Computed values

Crystal; Space group; Method; Result
NaBa3NpO6; R-3c, no. 167; r²SCAN+U; "mean Bader atomic volume of sodium 8.9 Å^3; mean Bader atomic volume of barium 24.9 Å^3; mean Bader atomic volume of neptunium 14.5 Å^3; mean Bader atomic volume of oxygen 16.4 Å^3"
Ag6CoF12; P-1, no. 2; r²SCAN+U; theoretical Eg (insulating spin channel) 1.23 eV
Y6GeAs2Se3; C2/m, no. 12; DFT-r2SCAN; second-order elastic constant C46 -8.3 GPa
Sc5InGa6; Immm; DFT-r2SCAN; "occupation n_4s per Ga atom 1.2; centroid of the occupied Ga 4s PDOS (EF = 0) -6.34 eV; occupation n_4p per Ga atom 2.3; centroid of the occupied Ga 4p PDOS (EF = 0) -2.70 eV"
BaCu2Si; Cmcm, no. 63; DFT-r2SCAN; ρλ along the worst axis 43.6 ×10⁻¹⁶ Ω m²
CsIn2CrF6; Pnnm, no. 58; r²SCAN+U; "effective hole mass parallel to a 3.2 mₑ; mh* (∥ c) 8.1 mₑ; hole effective mass along b 15 mₑ"
YAgZn; C2/m, no. 12; DFT-r2SCAN; "interband ε2 at 3 eV 6.5; interband ε2 at 5 eV 7.0"
MgCu15Zn4; P4/mmm, no. 123; DFT-r2SCAN; "small-sphere absorption in water over the 400–700 nm range 29 μm²/μm³; small-sphere absorption in water over the 700–1350 nm range 0.72 μm²/μm³"